Simulation summary

compound; case; functional; remark; result
single-silanol-terminated (101) surface of α-cristobalite SiO2 with a hydroxyl density of 4.9 nm⁻²; etch step (*NH)SiF2(CH3) + HF(g) + H2O(g) → *NH2 + H2O(g) + SiF3(CH3)(g) (HF breaking the last Si-N back bond, with H2O as the proton's relay), 1.63 nm² cell; HSE06-D3(BJ)//r2SCAN+rVV10 with a CCSD(T) cluster correction; not checked against measurements; "combined adsorption energy E_ads of both molecules in the pre-reaction complex (negative if favourable) -1.21 eV; ΔE_rxn with reactants and products at infinite separation -0.48 eV; reaction energy from separated reactants to adsorbed products -1.28 eV; desorption energy E_des of both gas-phase products 0.80 eV"
amorphous Si3N4 substrate covered with NH2 at 4.3 per nm² and NH at 4.3 per nm²; etch step (*N)3Si(NH2) + HF(g) + HF(g) → (*N)3SiF + HF(g) + NH3(g) (HF replacing NH2, with a second HF as the proton's relay), at the Si that starts bonded to N at 1.72, N at 1.75, N at 1.77 and N at 1.77 Å, whose 1.72 Å bond breaks, 1.16 nm² cell; r2SCAN+rVV10; "not checked against measurements; a proton is already shared or passed in the adsorbed state; one patch of a glass that a learned potential made; one site of one small amorphous model; the surface is metastable, as it has a lower form"; combined adsorption energy E_ads of both molecules in the pre-reaction complex (negative if favourable) -1.93 eV